First-principles data

Compound	Case	Method	Remark	Core-level N 1s binding energy (from the vacuum level of the adsorbate-free surface, calibrated to one measured line) [eV]
CH3-terminated α-cristobalite SiO2(101) (4.9 Si-CH3/nm²)	N atom (in F2N; bonded to 2 F, and to C of the surface) of reacted NF3 (split into CH3F2N (with CH3 from the slab, with no bond to the surface) and F (on Si)), adsorption density 0.61 nm⁻²	HSE06 ΔSCF on r²SCAN+rVV10 geometries	its lab check passed, but had no case like this; other products may be lower; less sure, as electrons probably drifted into a level that the hole pulls down	409.49